1. vacant O site in amorphous Ga2O3, model 4 (180 atoms/cell): HSE06 (relaxed in HSE06) + transition-state theory with r²SCAN prefactors (remark: a learned potential made the glass; not checked against measurements; corrected for the glass's own relaxation; a lower path may be missing) log D (base 10, D in cm²/s) at 100 °C with E_F pinned at the CBM and trapping in the 0 charge state -31.0
2. CH3CH2CHC* → CH3CHCHC* + H* on the Al-terminated Ni2Al3(10-11) surface: harmonic transition-state theory on optB88-vdW//rev-vdW-DF2 (remark: the same calculation in rev-vdW-DF2 missed its lab check on barriers) log10 of the forward rate coefficient in s⁻¹ at 200 °C 3.3, log10 of the forward rate coefficient in s⁻¹ at 300 °C 5.0, log10 of the forward rate coefficient in s⁻¹ at 400 °C 6.2, log10 of the reverse rate constant in s⁻¹ at 300 °C, per site at unit coverages 3.0
3. aqueous cleavage of the Zn-O bond of Zn(OH)(H2O)2-OZn(OH)(H2O)2 (a cluster model of an oxide of In, Ga, Zn or Sn, such as IGZO or ITO) by two HF, 3 extra explicit H2O, [etchant] = 1 M (pre-associated), not the lowest path found, metal first coordinates the incoming group: ωB97M-V/C-PCM//B3LYP-D4 (remark: this method missed its lab check; the metal has fewer neighbors than in many solids, so may react far more easily than its film; the metal may hold too few waters; ωB97M-V's barriers on metals are below measured ones; forms with a further bridge, which can be much lower, were left out) activation free energy at 25 °C (largest rise from the reactants or any earlier minimum) 53.6 kJ/mol
4. SiO2 (P41212), α-cristobalite structure, in shear on (001) along [010], other stresses relaxed: r2SCAN minimum eigenvalue of the acoustic tensor at 6.1% shear strain 25.5 GPa